At the HSE06 on r2SCAN geometries level, an In atom (bonded to 5 O at 2.07 to 2.31 Å) in amorphous In-Zn oxide (In:Zn = 1:2) (defect-free, quenched sample 6) (remark: such values missed their lab check, which had only other elements; a learned potential made the glass; the sign means little, as η is near 1) shows a ¹¹⁵In C_Q of -200 MHz.

According to finite-field PBEsol, those unreacted O-H bonds that were held in place (4 per cell) around the step O-HfBr3* + H → O-HfBr2* + HBr (earlier: HfBr4 binds at O-H and loses Br as HBr) on SiO2(101) (α-cristobalite, 4.9 single silanols/nm²) (slab model with a cell area of 1.6 nm²) (remark: not checked against measurements; the product may have lower forms; each bond is taken as a local mode) has a total IR absorption intensity of these bonds' stretches in the step's product state (E-field along the surface normal) of 32 km/mol.

At the r2SCAN level, an O atom (bonded to 3 Ga at 1.86 to 2.03 Å) in a-GaZnO (Ga:Zn = 1:1) (quenched sample no. 3, free of defects) (remark: such values missed their lab check; a learned potential made the glass) shows a C_Q(¹⁷O) of 5.58 MHz and a η (EFG) of 0.35.

According to r2SCAN, one N atom captured by the O monovacancy in IrO2 (P42/mnm) (N with 3 Ir and 1 O neighbors, including O vacancy formation, chemical potentials from gaseous N2 for N and the pure element for O) (remark: not checked against measurements) has a dissolution energy neglecting zero-point vibrations of 1.94 eV and a solution energy E_sol including zero-point energy of 1.99 eV.

According to one-shot HSE06 on r2SCAN+rVV10 orbitals and geometries, a freestanding (001)-oriented antipolar Pbca HfO2 thin film with a thickness of 6 cation layers (-3% biaxially strained bare slab, indexed to a 10.0 × 5.2 × 5.0 Å cell) (remark: not checked against measurements; it may have no barrier to the lower form; only metastable) has a surface energy γ (mean of both faces, relative to the equally strained crystal) of 1.8 J/m^2 and an energy with respect to strain-free monoclinic bulk (P21/c) of 627.1 meV per cation.

At the r2SCAN+rVV10 level, the reaction Mg-O + HCl → Mg-Cl + H-O of one molecule with one Mg-O bond in MgSiO3 (amorphous) (single 1.91 Å bond chosen for low ETS, 5 O around the attacked Mg, 1 Si and 2 Mg around the leaving O, whose other bonds make 88° and 170° with this one) (remark: this method missed its lab check on reaction energies; a learned potential made the glass; other bonds change too; the search is unsure in glasses with a metal; the molecule falls apart with no barrier; the attacked bond doesn't fully break) shows a ΔG_rxn (25 °C, each gas at 1 bar) of -0.75 eV, a ΔG_rxn (400 °C, each gas at 1 bar) of -0.16 eV and a ΔG_rxn (900 °C, each gas at 1 bar) of 0.60 eV.

According to RPBE on r2SCAN geometries, Cd solute in Mo2C (Pbcn) (chemical-potential range limited by precipitation of the pure elements or by vacancies forming spontaneously, without other compounds as competing phases) (remark: not checked against measurements) has an activation energy for interstitial diffusion at equilibrium under Mo-rich conditions, referenced to the most stable site of 5.32 eV and an activation energy for interstitial diffusion at equilibrium under C-rich conditions, referenced to the most stable site of 5.59 eV.

At the LAK on r2SCAN geometries level, an O atom (bonded to 3 Ga; 2.82 Å from the defect) at interstitial H (charge -1; as a hydroxyl; nearest metals Zn at 2.3 Å, Ga at 2.4 Å, Ga at 2.5 Å, Zn at 2.6 Å and Ga at 3.3 Å) in amorphous Ga-Zn oxide (Ga:Zn = 2:1) (remark: such values missed their lab check; a learned potential made the glass; it may ionize in a larger cell; metals trap two of the electrons) shows a C_Q(¹⁷O) of 6.14 MHz.